r2SCAN meta-GGA predicts that the (100) surface of LaRhGe3 [I4mm] (4.4 Å film) has an average nearest-neighbor distance of 2.610 Å, a distance between the top and bottom atomic planes of the slab of 2.615 Å and a shortest interatomic distance of 2.447 Å.
PBE+D3(BJ) gives a 2D form of Al1 Ga2 In1 S6 [Cm, no. 8] (1 monolayer) an average nearest-neighbor distance of 2.315 Å, a vertical height h between the lowest and highest atoms of 5.866 Å, a lattice parameter along the a axis of 3.602 Å and a unit cell dimension b of 6.931 Å.